Simulation summary

## a single Mo adatom on Si(100)-(2×1), with one H on each dimer atom, including any reaction with the surface
r²SCAN+rVV10 results
remark: this method missed its lab check; an atom lies within the surface; it reacts with the surface, and a lower structure may well be missing
binding energy against the free atom (positive if bound): 2.64 eV